DFT results

Crystal	Space group	System	Method	Maximum spin magnetic moment on a single atom [μ_B]
rhombohedral RbErO<sub>2</sub>	R-3m, rhombohedral	(11-20) facet, 3.4 Å thick film	HISS	2.943
CrNi6Sn	P4/mmm	Mn substituting for Cr, 1 in 4	r2SCAN meta-GGA	3.707